First-principles data

* ordered WAl0.5In0.5O4 [Cm]: SOGGA volume 10.8 Å³ per atom
* Nb5V [C2/m], Ta substituting for Nb (site 3 of 3), 1 in 20: HISS (remark: doubtful: it relaxed to a cell whose proportions differ from the given one's by over 8%) density of states within about 0.4 eV of the Fermi level 1.025 states/eV per atom
* Al6PdGe2 [P31m]: DFT (PBEsol) lattice constant a 6.662 Å, lattice constant c 3.907 Å
* Cu2PdHf2 [P4/mbm], Cd_Pd, 1 out of 6: HSE12s density of states within about 0.4 eV of the Fermi level 0.663 states/eV per atom
* AgCs5Br4 [I4/mmm], (110) facet, 3.6 Å slab: PET-OMat-S (machine-learned potential) surface energy 0.09 J/m²
* La6PtSe5 [C2/m]: DFT (PBEsol) bulk modulus 75 GPa
* Ga4In3AsSb6 [P1], neutral V_In (site 3 of 3), pure-element reservoirs, 28-atom supercell: DFT (PBEsol) defect formation energy 1.83 eV
* Zr2PbO2 [I4/mmm], neutral B interstitial, 25-atom cell, from the pure elements: PET-OMAD-S (machine-learned potential) defect formation energy 1.12 eV
* ZnGa4As4S [R3m], (11-20) surface, 7.9 Å film: mBEEF electron affinity 3.95 eV
* ZrMnAgS4 [Imma]: DFT (PBEsol) (remark: not the ground state) energy of formation -0.88 eV per atom
* ZnY3 [P4/mmm], Cd_Zn, 1 out of 8: HSE06 hybrid DFT substitution energy 0.13 eV
* PtSrH4 [Immm], (001) facet, 7.0 Å slab: HSE06 hybrid DFT electron affinity 3.75 eV
* Au2InSb [R-3m]: r2SCAN meta-GGA volume 22.9 Å³ per atom
* CsRb2ScF6 [Fm-3m]: SevenNet-0 (machine-learned potential) (remark: doubtful: the cell and its end members may not have kept one structure) energy of mixing from Cs3ScF6 and Rb3ScF6 in the Fm-3m structure 37.36 meV/atom
* IrV5 [Cmmm], (100) facet, 4.3 Å slab: DFT (PBEsol) work function 4.70 eV
* Ti2Ag [I4/mmm], W substituting for Ag, 1 in 9: DFT (PBEsol) density of states within about 0.4 eV of the Fermi level 0.726 states/eV per atom
* In2CrTeO8 [Cmmm], (010) surface, 10.3 Å film: r²SCAN+rVV10 ionization potential 6.67 eV
* Y5Si3 [P63/mcm], Hf_Y (8-fold site), 1 out of 20: r²SCAN-L density of states within about 0.4 eV of the Fermi level 0.637 states/eV per atom
* Sb2OS2 [Cmc21]: WC (remark: doubtful: it relaxed to a cell whose proportions differ from the given one's by over 8%) calculated band gap 0.59 eV
* InSc2Y3N6 [Cmmm], (010) facet, 14.2 Å slab: GAM ionization potential 3.35 eV
* α-Ti2O3, Al_Ti, 1 out of 16: v2-sregTM density of states within about 0.4 eV of the Fermi level 0.483 states/eV per atom
* GaKPo2 [I4/mcm]: HSE06 hybrid DFT volume 35.2 Å³ per atom
* Y2S3 [Pnma], As_S (5-fold site), with 4.17% arsenic: GAM calculated widest gap near the Fermi level 0.508 eV, calculated gap between filled and empty levels 0.508 eV [measured: undoped Y2S3 (monoclinic, P21/m): band gap 2.58 eV]
* WLi2O4 [R-3]: DFT (PBEsol) energy of formation -2.28 eV per atom [measured: formation enthalpy -1604 kJ/mol (trigonal)]
* W8LaC9 [R3m], far configuration: optB86b-vdW density of states within about 0.4 eV of the Fermi level 0.372 states/eV per atom
* Chevrel-phase Mo3S4, Cr_Mo, 1 out of 12: HSE06 hybrid DFT calculated widest gap near the Fermi level 0.297 eV, calculated gap between filled and empty levels 0.000 eV [measured: undoped Mo3S4 (Mo6PbS8 type, R-3): band gap 0 eV (a metal, no gap)]
* CuMg3S2Te2 [C2]: HSE06 hybrid DFT (remark: doubtful: it includes the strain energy of another functional's geometry) energy of mixing from Cu2STe and Mg2STe in the I-42d structure 68.69 meV/atom
* SnCd4Se5 [I4/mmm], (100) facet, 4.0 Å slab: HSE06 hybrid DFT (remark: doubtful: it includes the strain energy of another functional's geometry) surface energy 0.23 J/m²
* NbS [P-6m2]: DFT (PBEsol) density of states within about 0.4 eV of the Fermi level 0.580 states/eV per atom
* Cu2Yb [P63/mmc], neutral V_Cu (site 1 of 2), 36-atom host supercell, Yb-rich regime: HSE06 hybrid DFT (remark: doubtful: it includes the strain energy of another functional's geometry) defect formation energy 0.78 eV
* RhHfAs [P-62m]: r2SCAN meta-GGA density of states within about 0.2 eV of the Fermi level 0.363 states/eV per atom
* NiPtSi2 [P21/m]: r2SCAN meta-GGA density of states within about 0.4 eV of the Fermi level 0.296 states/eV per atom, shear modulus (Hill average) 85.47 GPa, Young's modulus (Hill average) 222.7 GPa, Poisson's ratio (Hill average) 0.303, longitudinal speed of sound in a polycrystal 5.638 km/s, transverse speed of sound in a polycrystal 2.998 km/s